First-principles data

Crystal, Case, Functional, Remark, Result
clean (100) surface of TiN, "MoO2Cl2 adsorbed on a full inhibitor layer of benzaldehyde (bound by benzaldehyde → benzaldehyde*; 2.2 per nm²), less one molecule per cell,, 10 Pa gas pressure, 1.78 nm² cell", transition-state theory on rev-vdW-DF2//r²SCAN+rVV10, not checked against measurements; with estimated vibrations, "log10 θ_eq of the intact molecule at 400 °C, neglecting reactions 0.0"
bare molybdenum(110), "Mo(CO)6 adsorbed on a full inhibitor layer of HCOOH (bound by HCOOH → CHO2* + ½ H2; 7.2 per nm²), less one molecule per cell,, 10 Pa gas pressure, 1.54 nm² cell", transition-state theory on rev-vdW-DF2//r²SCAN+rVV10, not checked against measurements; with estimated vibrations, "log10 θ_eq of the intact molecule at 250 °C, neglecting reactions -9.0"
hydroxylated monoclinic HfO₂(-111) slab with a terminal OH density of 2.3 nm⁻² and a bridging OH density of 2.3 nm⁻², "MoO2Cl2 adsorbed on a full inhibitor layer of butanethiol (bound by BuSH + OH* → C4H9S* + H2O; 3.8 per nm²), 10 Pa gas pressure, 1.31 nm² cell", transition-state theory on HSE06-D3(BJ)//r²SCAN+rVV10, not checked against measurements; with estimated vibrations, "log10 θ_eq of the intact molecule at 400 °C, neglecting reactions -3.3"
bare ruthenium(0001), "tris(acetylacetonato)ruthenium adsorbed on a full inhibitor layer of acetic acid (bound by AcOH → C2H3O2* + ½ H2; 7.6 per nm²), 10 Pa gas pressure, 1.57 nm² cell", transition-state theory on optB88-vdW//r²SCAN+rVV10, not checked against measurements; with estimated vibrations, "log10 θ_eq of the intact molecule at 250 °C, neglecting reactions -8.2"
"dried amorphous SiO₂ with 1.4 × 10¹⁴ free OH/cm² and strained, exposed surface Si", "tetrakis(dimethylamido)hafnium adsorbed on a full inhibitor layer of aniline (bound by aniline → C6H6N* + H*; 1.4 per nm²), 10 Pa gas pressure, 1.45 nm² cell", transition-state theory on r²SCAN+rVV10, not checked against measurements; one patch of a glass that a learned potential made; the slab has a lower form; with estimated vibrations, "log10 θ_eq of the intact molecule at 250 °C, neglecting reactions -1.2"
bare W(110), "tris(tert-butoxy)(hydroxy)silane adsorbed on a full inhibitor layer of butanethiol (bound by BuSH → C4H9S* + ½ H2; 6.1 per nm²), 1.48 nm² cell, gas at 10 Pa", transition-state theory on optB88-vdW//r²SCAN+rVV10, not checked against measurements; with estimated vibrations, "log10 θ_eq of the intact molecule at 250 °C, neglecting reactions -8.2"
bare copper(111), "HfCl4 adsorbed on a full inhibitor layer of pyridine (bound by pyridine → C5H4N* + ½ H2; 4.7 per nm²), less one molecule per cell,, 10 Pa gas pressure, 1.48 nm² cell", transition-state theory on r²SCAN+rVV10, not checked against measurements; it binds more strongly between the inhibitors; rates may be too high at low temperature; with estimated vibrations, "log10 θ_eq of the intact molecule at 250 °C, neglecting reactions -6.3"
"Si(110), with one H on each top Si atom", "tricarbonyl(trimethylenemethane)ruthenium adsorbed, 1.25 nm² cell, gas at 10 Pa", transition-state theory on optB88-vdW//r²SCAN+rVV10, not checked against measurements, "log10 θ_eq of the intact molecule at 250 °C, neglecting reactions -8.8"